Computed values

HfY2N3 (space group No. 164), (10-10) slab, d_slab = 8.6 Å by BEEF-vdW (remark: doubtful: it includes the strain energy of another functional's geometry) → surface energy 2.2 J/m²
AlCuGe (space group No. 216), (110) slab, d_slab = 6.1 Å by PBEsol → surface energy 1.2 J/m²